DFT results

* non-crystalline In–Ga–Zn oxide with [In]:[Ga]:[Zn] = 1:4:1, O atom (bonded to 2 In and 1 Ga; 3.92 Å from the defect) at an O vacancy holding one H (charge +1; as H on metal; the missing O was bonded to 1 In and 2 Ga; nearest metals Ga at 1.7 Å, Ga at 1.9 Å, In at 2.2 Å, Ga at 3.4 Å and In at 3.4 Å): LAK on r2SCAN geometries (remark: such values missed their lab check; a learned potential made the glass) ¹⁷O quadrupolar coupling constant C_Q 4.13 MHz
* amorphous InGaZnO4 (cooled at 270 K/ps), O atom (bonded to 1 In and 2 Ga; 3.45 Å from the defect) at an O vacancy (charge +2; the missing O was bonded to 2 Ga and 1 Zn; nearest metals Ga at 2.1 Å, Ga at 2.7 Å, Zn at 2.7 Å, Ga at 3.4 Å and Zn at 3.9 Å): r2SCAN (remark: such values missed their lab check; a learned potential made the glass) ¹⁷O quadrupolar coupling constant C_Q -5.04 MHz, EFG asymmetry parameter η 0.77